First-principles data

We ran HSEsol on a Fe-on-Co substitution (Fe_Co) in epsilon-Co3N (1 in 18) and found that its total spin moment per cell is 27 Bohr magnetons and its maximum site-projected spin moment is 3.023 Bohr magnetons.

When Ge substituting for Sn in Cu2CoSnSe4 (I-42m) (1 in 4) is calculated with N12, the total spin moment per cell is 0.000 Bohr magnetons and the maximum site-projected spin moment is 1.842 Bohr magnetons.

We ran OFR2 on Sb substituting for Se (site 2 of 5) in Cd8S3Se5 (P3m1) (1 in 15) (remark: doubtful: the moment doesn't fit the electron count, so bands are partly filled on this k-mesh) and found that its total spin moment per cell is 0.556 Bohr magnetons and its maximum site-projected spin moment is 0.126 Bohr magnetons.

We ran WC on an As-on-Co substitution (As_Co) (6-fold site) in cubic Ti4Co7Ge6 (Im-3m, No. 229) (1 in 14) (remark: doubtful) and found that its total spin moment per cell is 0.000 Bohr magnetons.

We ran r²SCAN on Fe substituting for Zn (site 2 of 2) in CaZn2O3 (P3m1) (1 in 8) (remark: doubtful: the moment doesn't fit the electron count, so bands are partly filled on this k-mesh) and found that its total spin moment per cell is 4.375 Bohr magnetons and its maximum site-projected spin moment is 3.747 Bohr magnetons.

When Ti incorporated on the I sublattice (site 2 of 2) in a sheet of LiInI4O12 (1-in-8 replacement) is calculated with r2SCAN+D3(BJ)-ATM, the total spin moment per cell is 1 Bohr magnetons and the maximum site-projected spin moment is 0.780 Bohr magnetons.

We ran SCAN+rVV10 on a Si-on-As substitution (Si_As) (site 3 of 3) in monoclinic ScAs3S6 (P21/m, No. 11) (1 in 12) and found that its total spin moment per cell is 1 Bohr magnetons and its maximum site-projected spin moment is 0.189 Bohr magnetons.

We ran mBJ on an Y-on-Zr substitution (Y_Zr) (site 1 of 2) in tetragonal ordered Hf0.25Zr0.75O2 (P-4m2, No. 115) (8.33% Y) and found that its total spin moment per cell is 1 Bohr magnetons and its maximum site-projected spin moment is 0.091 Bohr magnetons.

When a Nb-on-W substitution (Nb_W) in hexagonal WMo2VTe8 (P-6m2, No. 187) (1 in 4) is calculated with rVV10 (remark: doubtful: the moment doesn't fit the electron count, so bands are partly filled on this k-mesh), the total spin moment per cell is 4.118 Bohr magnetons and the maximum site-projected spin moment is 1.038 Bohr magnetons.

We ran GGA-PBEsol on a neutral Sr interstitial (Sr_i) in trigonal SrRuCoO6 (P312, No. 149) (27-atom cell) and found that its total spin moment per cell is 3 Bohr magnetons and its maximum site-projected spin moment is 0.996 Bohr magnetons.

When a Sb-on-S substitution (Sb_S) (site 2 of 4) in wurtz-kesterite Ag2ZnSiS4 (1 in 16) is calculated with r²SCAN, the total spin moment per cell is 1 Bohr magnetons and the maximum site-projected spin moment is 0.245 Bohr magnetons.

We ran B1WC on an Ag-on-Cd substitution (Ag_Cd) in chalcopyrite CdSnAs2 (1 in 8) (remark: doubtful) and found that its total spin moment per cell is 1.001 Bohr magnetons.

We ran r2SCAN+rVV10 on V substituting for Zr (site 2 of 2) in Lu4Zr3O12 (P-1) (1 in 6) and found that its total spin moment per cell is 1 Bohr magnetons and its maximum site-projected spin moment is 0.835 Bohr magnetons.

We ran DFT-LDA on In substituting for Hf in HfO2 (Pca21) (1 in 8) and found that its total spin moment per cell is 0.980 Bohr magnetons and its maximum site-projected spin moment is 0.135 Bohr magnetons.

We ran r2SCAN+rVV10 on a Fe-on-Zn substitution (Fe_Zn) in ilmenite-type ZnSnO3 (R-3, No. 148) (1 in 8) and found that its total spin moment per cell is 4.074 Bohr magnetons and its maximum site-projected spin moment is 3.595 Bohr magnetons.

We ran PBEsol+SOC on a Sn-on-Te substitution (Sn_Te) in wurtzite CdTe (1 in 18) (remark: doubtful: the moment doesn't fit the electron count, so bands are partly filled on this k-mesh) and found that its total spin moment per cell is 0.558 Bohr magnetons, its maximum site-projected spin moment is 0.131 Bohr magnetons and its highest atom-resolved orbital moment mL in absolute value is 0.004 Bohr magnetons.